Simulation summary

Formula & Case & Functional & Remark & Result \\
\hline
α-cristobalite SiO2(101) with 4.9 single silanols per nm² & reaction O-SiMe2(NMe2)* + H2O → O-SiMe2(OH)* + HNMe2 (co-reactant's ligand exchange; following O-H* + SiMe2(NMe2)2 → O-SiMe2(NMe2)* + HNMe2; the grafted Si is bonded to one O of the surface), 1.63 nm² cell & r2SCAN+rVV10 & - & interatomic distance of the newly created Si-O bond in the reaction product 1.69 angstrom; interatomic distance of the newly created H-O bond in the reaction product 0.97 angstrom \\
amorphous Si$_{3}$N$_{4}$ surface terminated with 4.3 NH$_{2}$ and 4.3 NH per nm² & etch step (*N)2Si(OH)2 + H2O(g) → (*N)Si(OH)3 + *NH (H2O breaking the Si-N back bond; once the site has reacted with 1 H2O), Si site, starting coordination 2 O (1.63, 1.66 Å) + 2 N (1.75, 1.79 Å), rupture of the 1.75 Å bond, lateral cell area 1.16 nm² & r2SCAN+rVV10 & its edge-sharing tetrahedra may be unusually reactive; one patch of a glass that a learned potential made; one site of one small amorphous model; the surface is metastable, as it has a lower form & interatomic distance between the newly bonded Si and O atoms in the product 1.68 angstrom; interatomic distance between the newly bonded N and H atoms in the product 1.03 angstrom \\